Simulation summary

Ta(CH3)3Cl2 + HI → Ta(CH3)3ClI + HCl protolysis transition state in the gas phase, singlet reaction channel
functional: ωB97X-D3(BJ)
distance between the H and Cl atoms of the bond being made: 1.63 angstrom
BO_Mayer(H–Cl) of the forming bond: 0.35

pre-reactive complex of the gas-phase protonolysis reaction ZnCl2 + CH3CH(CH3)OH -> Zn(CH3CH(CH3)O)Cl + HCl, spin multiplicity 1
functional: ωB97X-D3(BJ)
H-Cl bond distance (bond that forms during the reaction): 3.08 angstrom
Mayer bond index of the H-Cl bond that the reaction creates: 0.00

complex between the products RuH2Cl2 and HCl of the gas-phase RuHCl3 + H2 protolysis, spin multiplicity 1
functional: ωB97X-D3(BJ)
H-Cl bond distance (bond that forms during the reaction): 1.31 angstrom
Mayer bond index of the H-Cl bond that the reaction creates: 0.87

reactant complex (RC) of the protolysis SiHCl(OH)2(g) + H2O(g) → SiH(OH)3(g) + HCl(g), spin multiplicity 1
functional: ωB97X-D3(BJ)
H-Cl bond distance (bond that forms during the reaction): 4.18 angstrom
Mayer bond index of the H-Cl bond that the reaction creates: 0.00

reactant complex (RC) of the protolysis In(CH3O)Cl2(g) + CH3OH(g) → In(CH3O)2Cl(g) + HCl(g), spin multiplicity 1
functional: ωB97X-D3(BJ)
H-Cl bond distance (bond that forms during the reaction): 3.57 angstrom
Mayer bond index of the H-Cl bond that the reaction creates: 0.00

reactant complex (RC) of the protolysis WO(CH3O)3Cl(g) + CH3OH(g) → WO(CH3O)4(g) + HCl(g), spin multiplicity 1
functional: ωB97X-D3(BJ)
H-Cl bond distance (bond that forms during the reaction): 2.49 angstrom
Mayer bond index of the H-Cl bond that the reaction creates: 0.03

the reactant complex of the gas-phase protolysis RhCl(PF3)2 + CH3CH(CH3)OH → Rh(CH3CH(CH3)O)(PF3)2 + HCl, singlet
functional: ωB97X-D3(BJ)
H-Cl bond distance (bond that forms during the reaction): 2.38 angstrom
Mayer bond index of the H-Cl bond that the reaction creates: 0.07

SnCl3F + HF → SnCl2F2 + HCl protolysis transition state in the gas phase, singlet reaction channel
functional: ωB97X-D3(BJ)
distance between the H and Cl atoms of the bond being made: 1.50 angstrom
BO_Mayer(H–Cl) of the forming bond: 0.56